Task: estimate the DFT-PBE result for the (100) surface of Ag2CuSn (P21/m) (4.9 Å film) (remark: doubtful).
Answer: average DOS within approximately ±0.2 eV of the Fermi level 0.368 states/eV per atom

Task: estimate the PBE+D3 result for Cu2InAlO4 (P-3m1) (remark: doubtful).
Answer: hole effective mass (harmonic mean over directions) 1.212 m_e

Q: What does DFT-PBEsol give for a V_{Cr}× center (site 2 of 3) in monoclinic Cr5Te8 (26-atom supercell, Te-rich conditions)?
A: The E_form is 0.45 eV.

Task: estimate the PET-OMat-S+D3(BJ) (machine-learned potential) result for In2GaAlS6 (R3).
Answer: G_VRH 27.46 GPa, Hill-averaged Young's modulus 74.04 GPa, single-crystal elastic constant C11 139.3 GPa, single-crystal elastic constant C12 72.20 GPa, single-crystal elastic constant C13 49.86 GPa and single-crystal elastic constant C33 117.7 GPa

Task: estimate the DFT-PBEsol result for the (110) surface of ZrTaC2 (P4/mmm) (6.8 Å film).
Answer: mean nearest-neighbor separation 2.217 Å, film thickness t from the outermost nuclear positions 4.632 Å and shortest nearest-neighbor distance 2.088 Å

Task: estimate the DFT-PBE result for the (001) ordered Ge0.5Sn0.5O2 surface (P21/c) (7.7 Å thick film).
Answer: CBM depth below vacuum 5.98 eV

Q: What does DFT-HSE06 give for a (010) slab of CdAs (≈8-Å-thick layer)?
A: The calculated electronic band gap is 1.27 eV.

Task: estimate the MACE-MPA-0 (machine-learned potential) result for GaBO2S (Ima2).
Answer: volume 14.1 Å^3/atom

Task: estimate the WC result for the (11-20) surface of Ca2SeTe (R3m) (7.1 Å film).
Answer: ionization potential (IP) 4.81 eV

Task: estimate the DFT-r2SCAN result for a V_{C}× center (next to 3 Ta and 3 Zr) in Zr2TaC3 (P-3m1) (24-atom supercell).
Answer: mean outward relaxation of the nearest neighbours around the defect 0.075 Å and maximum atomic displacement in the host lattice 0.096 Å

Task: estimate the TPSS result for an In_{Zn} center in PdZnAl4 (R-3m) (1/4 substitution).
Answer: average DOS within approximately ±0.4 eV of the Fermi level 0.308 states/eV per atom

Task: estimate the DFT (LDA) result for the (110) chalcopyrite silver gallium selenide surface (4.2 Å thick film).
Answer: CBM depth below vacuum 4.07 eV